With r2SCAN, we obtain for Zr₂CdIn (#65) a reflectance (450 nm) of 44 %, a reflectance (550 nm) of 45 %, a reflectance (633 nm) of 45 % and a reflectance (650 nm) of 45 %.

With r2SCAN+rVV10, we obtain for CsRb₂TaPo₄ (#121) a distance to the next valence band of 0.07 eV.

With r2SCAN, we obtain for LaTcSiN (#129) a width of hyperbolic range of 0.17 eV and a mean interband ε2 from 800 to 2500 nm of 13.

Calculations on PtCu₅Zn₆ (#65) with r2SCAN yield a permittivity at 633 nm (ε1) of -15 and a permittivity at 633 nm (ε2) of 3.6.

Calculations on Cu₆GaGe (#187) with r2SCAN yield a resistivity times mean free path along worst axis of 9.29 ×10⁻¹⁶ Ω m².

Calculations on Fr₃Sb₂Br₉ (#164) with r2SCAN+rVV10 yield a mean Bader basin volume (Fr) of 43.8 Å³, a mean Bader basin volume (Sb) of 20.1 Å³ and a mean Bader basin volume (Br) of 39.0 Å³.

With r2SCAN+U, we obtain for MnWO₃F₂ (#63) a gap slope with pressure of -54.0 meV/GPa, a theoretical gap slope with log volume of 4.81 eV, a theoretical least direct gap slope with log volume of 4.81 eV, a log moment slope with log volume of 0.05 and a hydrostatic bulk modulus of 89.1 GPa.

With r2SCAN, we obtain for MgSi (#62) a reflectance (450 nm) of 58 %, a reflectance (550 nm) of 55 %, a reflectance (633 nm) of 51 % and a reflectance (650 nm) of 51 %.

Calculations on Ca₃In₂Ga₃ (#63) with r2SCAN yield an electrons per atom (filled shells, Ga 4p) of 2.7 and a band centre from the Fermi level (filled shells, Ga 4p) of -2.31 eV.

Calculations on RhSbP (#14) with r2SCAN shifted to the HSE06 gap yield a theoretical onset above band gap of 0.13 eV, an onset of direct absorption at 10 per μm of 1.37 eV, a direct absorption at 589 nm of 32 per μm and an efficiency of an ideal solar cell 0.5 μm thick by direct absorption of 21.1 %.

With r2SCAN, we obtain for AgAsF₆ (#148) a field gradient Vzz (Ag) of -0.111 ×10²¹ V/m², a field gradient's asymmetry (Ag) of 0.00, a field gradient Vzz (As) of -0.161 ×10²¹ V/m², a field gradient's asymmetry (As) of 0.00, a quadrupole coupling size (As) of 1.21 MHz and a highest NQR line (As) of 0.605 MHz.

Calculations on LiRh(CO₃)₂ (#148) with r2SCAN yield an electrons per atom (filled shells, Rh 4d) of 7.3, a band centre from the valence band top (filled shells, Rh 4d) of -1.80 eV, an electrons per atom (filled shells, C 2p) of 1.4, a band centre from the valence band top (filled shells, C 2p) of -7.26 eV, an electrons per atom (filled shells, O 2p) of 4.7 and a band centre from the valence band top (filled shells, O 2p) of -4.56 eV.

Calculations on RbCmW₂O₈ (#15) with r2SCAN yield an electrons per atom (filled shells, Rb 4p) of 6.0, a band centre from the valence band top (filled shells, Rb 4p) of -8.80 eV, an electrons per atom (filled shells, Cm 6d) of 1.1, a band centre from the valence band top (filled shells, Cm 6d) of -3.26 eV, an electrons per atom (filled shells, Cm 5f) of 7.1 and a band centre from the valence band top (filled shells, Cm 5f) of -0.45 eV.

With r2SCAN, we obtain for Ba₃Fe₃N₅ (#2) an elastic constant (C24) of 1.9 GPa, an elastic constant (C25) of -2.6 GPa, an elastic constant (C26) of 8.7 GPa, an elastic constant (C34) of 2.0 GPa, an elastic constant (C35) of -11.0 GPa and an elastic constant (C36) of 9.7 GPa.

Calculations on Pb(PF₆)F (#2) with r2SCAN+rVV10 yield an electron effective mass of 1.30 m_e.

With r2SCAN, we obtain for SrAu₅Al₂ (#71) an electrons per atom (filled shells, Au 5d) of 9.7, a band centre from the Fermi level (filled shells, Au 5d) of -4.84 eV, an electrons per atom (filled shells, Al 3p) of 2.5 and a band centre from the Fermi level (filled shells, Al 3p) of -3.61 eV.